CsRbZrCl6 in P-31c by r2SCAN+rVV10 shifted to the HSE06 gap → n(E ⊥ c) at 589 nm 1.70, refractive index for 589 nm light polarised parallel to the c-axis 1.69
Cs3TiBr6 in C2/c by r2SCAN+U+rVV10 → spontaneous magnetization 0.029 T